Relaxed structures from a DFT study of the aqueous equilibrium [Mn(H2O)6]³⁺ + SO4²⁻ ⇌ [Mn(SO4)(H2O)5]⁺ + H2O; ligand, in any protonation state: sulfate

They can include metastable forms and fragments. Learned potentials proposed many of the starting structures.

A dissolved species (10 H, 1 Mn, 9 O and 1 S atoms, charge +1, quintet), relaxed in B3LYP-D4 in a continuum of water:
21
pbc="F F F"
Mn -0.082 -0.399 0.136
O 0.394 1.185 0.934
S 0.517 2.635 0.299
O -0.813 2.936 -0.255
O 0.892 3.487 1.409
O 1.541 2.538 -0.747
O -1.71 0.49 -0.676
O -1.336 -0.991 1.825
O 1.472 -1.327 1.102
O 1.166 -0.007 -1.587
O -0.562 -2.101 -0.759
H -1.092 -1.807 2.292
H 1.904 -2.062 0.632
H 0.154 -2.566 -1.23
H -1.916 0.234 -1.592
H 1.464 0.934 -1.528
H -2.291 -1.054 1.657
H -1.593 1.481 -0.657
H -1.024 -2.765 -0.214
H 2.183 -0.737 1.408
H 0.732 -0.102 -2.451

A dissolved species (8 H, 1 Mn, 8 O and 1 S atoms, charge +1, quintet), relaxed in B3LYP-D4 in a continuum of water:
18
pbc="F F F"
Mn 0.037 0.033 -0.043
O -1.741 -0.717 0.035
S -1.609 -1.578 -1.251
O -0.149 -1.14 -1.558
O -2.509 -1.117 -2.275
O -1.669 -2.982 -0.94
O 0.849 -1.556 1.259
O -0.68 1.807 -1.135
O 1.904 0.57 -0.525
O -0.118 1.146 1.616
H -0.045 2.529 -1.272
H 0.44 0.911 2.379
H 2.523 -0.149 -0.749
H 0.27 -1.87 1.973
H 1.712 -1.388 1.673
H -0.095 2.116 1.523
H -1.493 2.226 -0.808
H 2.372 1.157 0.097

A dissolved species (10 H, 1 Mn, 9 O and 1 S atoms, charge +1, quintet), relaxed in B3LYP-D4 in a continuum of water:
21
pbc="F F F"
Mn -0.137 0.012 -0.421
O 0.519 -1.267 0.994
S 1.075 -0.912 2.348
O 2.284 0.052 2.035
O 1.64 -2.06 3.002
O 0.085 -0.167 3.109
O 1.154 1.214 0.013
O 1.16 -0.872 -1.923
O -1.463 -1.397 -0.951
O -1.581 0.729 1.051
O -0.973 1.342 -1.759
H -1.797 1.674 0.993
H -1.819 -1.365 -1.857
H 1.708 -0.243 -2.42
H -1.635 0.99 -2.379
H 0.814 2.114 0.165
H -0.343 1.859 -2.292
H -2.226 -1.505 -0.354
H -1.213 0.587 1.951
H 0.751 -1.452 -2.587
H 1.997 0.669 1.28

A dissolved species (10 H, 1 Mn, 9 O and 1 S atoms, charge +1, quintet), relaxed in B3LYP-D4 in a continuum of water:
21
pbc="F F F"
Mn -0.016 -0.294 -0.292
O 1.078 1.074 0.262
S 1.132 1.816 1.664
O -0.2 2.393 1.872
O 1.439 0.768 2.651
O 2.183 2.8 1.514
O 1.639 -1.387 -1.207
O -1.211 -1.754 -0.9
O 0.349 -1.296 1.427
O -1.781 0.631 0.559
O -0.256 0.671 -2.085
H -0.424 -1.709 1.85
H 1.791 -2.292 -0.886
H -0.897 -2.295 -1.649
H -1.467 1.398 1.098
H -0.14 1.638 -2.055
H 1.639 -1.444 -2.177
H -2.41 0.992 -0.088
H 0.776 -0.691 2.098
H -2.14 -1.522 -1.084
H -1.083 0.504 -2.571

A dissolved species (10 H, 1 Mn, 9 O and 1 S atoms, charge +1, quintet), relaxed in B3LYP-D4 in a continuum of water:
21
pbc="F F F"
Mn -0.167 0.173 -0.297
O 1.092 -1.022 0.299
S 1.59 -1.312 1.779
O 2.581 -2.357 1.628
O 0.403 -1.719 2.536
O 2.143 -0.039 2.265
O 1.107 0.837 -1.934
O 0.666 1.64 0.846
O -1.537 1.442 -0.951
O -0.927 -1.286 -1.549
O -1.547 -0.352 1.259
H 0.794 0.656 -2.836
H 1.364 1.774 -1.925
H 1.288 1.246 1.519
H 0.044 2.218 1.321
H -1.448 1.747 -1.873
H -2.472 1.196 -0.819
H -1.23 -0.999 -2.428
H -0.347 -2.055 -1.692
H -2.329 -0.846 0.96
H -1.067 -0.941 1.892

A dissolved species (8 H, 1 Mn, 8 O and 1 S atoms, charge +1, quintet), relaxed in B3LYP-D4 in a continuum of water:
18
pbc="F F F"
Mn 0.053 0.027 -0.007
O -1.73 0.02 -0.757
S -1.295 -0.361 -2.198
O 0.224 -0.432 -1.866
O -1.799 -1.657 -2.565
O -1.568 0.71 -3.119
O -0.121 -2.074 0.642
O 2.025 -0.039 0.329
O -0.463 0.526 1.864
O 0.263 2.195 -0.368
H 0.513 -2.382 1.31
H -0.995 -2.364 0.953
H 2.525 -0.732 -0.14
H 2.315 -0.061 1.259
H -0.143 1.379 2.208
H -0.332 -0.138 2.565
H 1.029 2.629 0.042
H -0.503 2.753 -0.155

A dissolved species (10 H, 1 Mn, 9 O and 1 S atoms, charge +1, quintet), relaxed in B3LYP-D4 in a continuum of water:
21
pbc="F F F"
Mn 0.419 0.03 -0.13
O -1.4 -0.589 -0.773
S -2.663 -0.684 0.042
O -3.003 0.623 0.582
O -2.283 -1.631 1.245
O -3.707 -1.357 -0.68
O 2.198 0.847 0.537
O 1.379 -1.747 -0.91
O 0.149 -0.776 1.473
O -0.538 1.908 0.413
O 0.717 0.802 -1.955
H -1.342 -1.387 1.544
H 2.761 1.262 -0.139
H 2.776 0.256 1.051
H 1.879 -2.267 -0.259
H 1.967 -1.646 -1.677
H 0.368 -0.214 2.238
H -1.489 1.738 0.595
H -0.182 2.336 1.209
H 1.627 0.798 -2.303
H 0.365 1.699 -2.101

A dissolved species (10 H, 1 Mn, 9 O and 1 S atoms, charge +1, quintet), relaxed in B3LYP-D4 in a continuum of water:
21
pbc="F F F"
Mn -0.152 0.344 -0.084
O -0.128 -1.104 1.043
S 0.616 -2.497 0.881
O 0.289 -3.225 2.089
O 2.042 -2.182 0.743
O 0.064 -3.099 -0.341
O 0.055 1.581 1.557
O -2.312 0.551 0.073
O -0.475 -0.882 -1.684
O -0.156 1.926 -1.27
O 1.97 0.266 -0.387
H -0.389 2.447 1.527
H -0.166 1.185 2.418
H -2.812 0.477 -0.757
H -2.647 1.349 0.515
H 0.057 -0.697 -2.477
H -0.314 -1.832 -1.43
H -0.936 2.509 -1.223
H 0.633 2.499 -1.245
H 2.475 0.972 0.049
H 2.286 -0.586 0.004

A dissolved species with 12 outer waters (34 H, 1 Mn, 21 O and 1 S atoms, charge +1, quintet), relaxed in B3LYP-D4 in a continuum of water:
57
pbc="F F F"
Mn 0.283 0.286 0.207
O 0.475 1.733 1.414
S 0.392 3.263 1.2
O -0.947 3.528 0.619
O 0.544 3.853 2.525
O 1.457 3.647 0.268
O -1.29 1.145 -0.574
O -1.143 -0.787 1.607
O 1.806 -0.558 1.087
O 1.679 1.342 -1.219
O 0.146 -1.206 -1.002
H -1.461 -0.22 2.368
H 1.937 -1.55 0.978
H 0.962 -1.598 -1.44
H -1.449 1.081 -1.588
H 1.76 2.268 -0.9
H -0.733 -1.568 2.012
H -1.367 2.091 -0.29
H -0.694 -1.424 -1.534
H 1.941 -0.319 2.064
H 1.379 1.38 -2.161
O 0.394 1.835 4.552
H -0.476 1.449 4.298
H 0.495 2.59 3.938
O -1.716 0.856 -3.073
H -0.82 0.946 -3.469
H -1.885 -0.113 -3.015
O -2.042 -1.737 -2.252
H -2.643 -1.745 -1.463
H -2.079 -2.633 -2.666
O -3.388 -1.496 0.09
H -2.622 -1.279 0.67
H -3.779 -2.294 0.475
O 2.189 -3.127 0.662
H 2.349 -3.045 -0.306
H 3.024 -3.452 1.035
O 3.962 -0.134 -1.711
H 3.235 0.473 -1.438
H 4.538 -0.208 -0.935
O 0.92 1.242 -3.839
H 1.379 0.511 -4.284
H 1.108 2.025 -4.38
O 2.218 0.074 3.575
H 2.21 -0.698 4.162
H 1.541 0.701 3.951
O -1.996 0.8 3.571
H -2.648 0.408 4.173
H -2.455 1.568 3.133
O -3.103 2.867 2.238
H -2.364 3.184 1.67
H -3.336 3.624 2.797
O 2.35 -2.27 -1.942
H 3.026 -1.538 -1.934
H 2.385 -2.681 -2.819
O -2.115 -4.217 -3.416
H -2.255 -4.174 -4.375
H -1.279 -4.699 -3.313

A dissolved species with 12 outer waters (34 H, 1 Mn, 21 O and 1 S atoms, charge +1, quintet), relaxed in B3LYP-D4 in a continuum of water:
57
pbc="F F F"
Mn 0.823 -0.173 -0.755
O 2.211 -1.402 0.074
S 3.441 -1.091 0.879
O 3.971 0.265 0.313
O 4.469 -2.078 0.664
O 3.091 -0.876 2.281
O 1.808 1.299 -0.307
O 1.951 -0.057 -2.679
O -0.083 -1.758 -1.433
O -0.327 -0.147 1.1
O -0.627 1.018 -1.642
H -1.146 0.398 0.988
H -0.978 -1.589 -1.854
H 1.794 0.85 -3.027
H -1.294 0.469 -2.139
H 1.344 1.955 0.27
H -0.187 1.649 -2.279
H -0.113 -2.614 -0.887
H 0.183 0.299 1.834
H 1.621 -0.662 -3.362
H 3.131 0.862 0.077
O -2.438 1.425 0.444
H -1.911 1.672 -0.344
H -2.651 2.25 0.905
O 1.535 4.399 -1.147
H 1.243 4.058 -0.278
H 1.092 5.256 -1.243
O -4.117 -0.567 -0.497
H -4.995 -0.235 -0.738
H -3.65 0.203 -0.098
O 0.57 3.133 1.312
H -0.384 3.031 1.167
H 0.772 2.531 2.066
O 0.516 -0.2 5.366
H 0.787 -1.06 4.953
H -0.43 -0.297 5.554
O 1.366 -2.41 3.973
H 0.585 -2.556 3.391
H 2.013 -1.966 3.389
O -3.268 -1.489 -4.974
H -2.888 -2.306 -5.336
H -3.079 -0.815 -5.646
O 1.143 1.042 3.008
H 0.852 0.718 3.897
H 1.944 0.517 2.805
O -2.296 -0.861 -2.497
H -3.058 -0.815 -1.867
H -2.647 -1.087 -3.393
O -0.118 -3.931 -0.022
H -0.802 -4.553 -0.314
H -0.429 -3.58 0.851
O -0.791 -2.6 2.23
H -0.729 -1.698 1.827
H -1.682 -2.664 2.607
O 0.965 2.558 -3.102
H 0.709 3.014 -3.918
H 1.192 3.266 -2.446
